Computed values

HSE06 hybrid DFT predicts that a substitutional Hf impurity at the Cd site in ordered Mg0.75Cd0.25Te (#215) (ordered alloy, elemental reference states for all atomic chemical potentials) (remark: a hybrid suits this metal reservoir poorly; not checked against measurements) has a formation energy for E_F in the middle of the band gap of 1.08 eV, a favored charge state for the Fermi level at the gap center of 2 e, an E_form at the VBM (q = +2) of -1.67 eV, an E_form at the VBM (q = +1) of -0.29 eV and an E_form at the VBM (q = 0) of 2.03 eV.
HSE06 hybrid DFT predicts that Ba on Zn's site in ZnInGaO4 (R3m) (with the pure elements as reservoirs) (remark: not checked against measurements) has a formation energy for E_F in the middle of the band gap of -0.32 eV, a favored charge state for the Fermi level at the gap center of 0.00 e, an E_form at the VBM (q = +1) of -0.48 eV and an E_form at the VBM (q = 0) of -0.32 eV.
rev-vdW-DF2 with HSE06 band edges gives a substitutional C impurity at the Al site in ordered AlSb0.5As0.5 (#115) (ordered alloy, elemental reference states for all atomic chemical potentials) (remark: not checked against measurements) a formation energy for E_F in the middle of the band gap of 4.37 eV and a favored charge state for the Fermi level at the gap center of 1 e.
r2SCAN+rVV10 with HSE06 band edges gives interstitial Mg in Ge4Se3S (P-1) (an ordered alloy, with the pure elements as reservoirs) (remark: a lower state may be missing; not checked against measurements) a formation energy for E_F in the middle of the band gap of 0.01 eV and a favored charge state for the Fermi level at the gap center of 2 e.